GaRuU (space group No. 189) by r2SCAN meta-GGA → reflectance (450 nm) 54 %, reflectance (550 nm) 55 %, reflectance (633 nm) 57 %, reflectance (650 nm) 57 %
Ga3InSr2Zn4 (space group No. 115) by r2SCAN meta-GGA → reflectance (450 nm) 52 %, reflectance (550 nm) 55 %, reflectance (633 nm) 50 %, reflectance (650 nm) 52 %
GaLaSi (space group No. 194) by r2SCAN meta-GGA → reflectance (450 nm) 41 %, reflectance (550 nm) 50 %, reflectance (633 nm) 53 %, reflectance (650 nm) 53 %
HfIr3Zn2 (space group Cmmm) by r2SCAN meta-GGA → reflectance (450 nm) 48 %, reflectance (550 nm) 48 %, reflectance (633 nm) 48 %, reflectance (650 nm) 49 %
SrLa2Ag2Al7 (space group R-3m) by r2SCAN meta-GGA → reflectance (450 nm) 60 %, reflectance (550 nm) 62 %, reflectance (633 nm) 62 %, reflectance (650 nm) 62 %
BaGaPt2Zn (space group No. 119) by r2SCAN meta-GGA → reflectance (450 nm) 46 %, reflectance (550 nm) 49 %, reflectance (633 nm) 56 %, reflectance (650 nm) 58 %
Sc3RhCu (space group Cmcm) by r2SCAN meta-GGA → reflectance (450 nm) 32 %, reflectance (550 nm) 42 %, reflectance (633 nm) 51 %, reflectance (650 nm) 53 %
CaGaMg (space group No. 62) by r2SCAN meta-GGA → reflectance (450 nm) 58 %, reflectance (550 nm) 63 %, reflectance (633 nm) 67 %, reflectance (650 nm) 66 %
Y3ZnIn3Ge2 (space group P-62m) by r2SCAN meta-GGA → reflectance (450 nm) 58 %, reflectance (550 nm) 53 %, reflectance (633 nm) 55 %, reflectance (650 nm) 56 %
AuCa2NRh (space group No. 123) by r2SCAN meta-GGA → reflectance (450 nm) 55 %, reflectance (550 nm) 62 %, reflectance (633 nm) 61 %, reflectance (650 nm) 62 %
Ga5RuY (space group No. 123) by r2SCAN meta-GGA → reflectance (450 nm) 52 %, reflectance (550 nm) 49 %, reflectance (633 nm) 53 %, reflectance (650 nm) 54 %
Pd2Pt3Al2 (space group C2/m) by r2SCAN meta-GGA → reflectance (450 nm) 55 %, reflectance (550 nm) 60 %, reflectance (633 nm) 60 %, reflectance (650 nm) 60 %